CrLi2Cl4 (C2/c), cadmium-on-lithium substitution (Cd_Li) (6-fold site), 1 of 8 replaced
functional: ωB97X
remark: not the ground state
calculated largest gap near E_F: 4.726 eV
calculated HOMO-LUMO gap: 0.000 eV
total magnetic moment per cell: 17 μB
maximum spin magnetic moment on a single atom: 3.944 μB

Pd4RuSc5(110) surface (P4/mmm), 9.1 Å thin film
functional: BEEF-vdW
remark: doubtful
density of states within about 0.2 eV of the Fermi energy: 0.637 states/eV per atom